Calculations on HfTa2CN2 in Immm with PBEsol yield an atomic volume of 11 A^3/atom.